Calculated properties

With DFT-r2SCAN, we obtain for PdCo2Mn (space group P4mm, #99) (+3% axial strain in the [110] direction) a net magnetic moment of 1.97 μB/atom.

With DFT-PBE, we obtain for Al2MnB6 (space group C2/m, #12) a net magnetic moment of 0.23 μB/atom.

Calculations on lacunar spinel AlV4S8 (space group F-43m, #216) with WC yield a net magnetic moment of 0.33 μB/atom.

Calculations on Co3Mn4NaO12 (space group Im-3, #204) with DFT-r2SCAN yield a net magnetic moment of 1.00 μB/atom.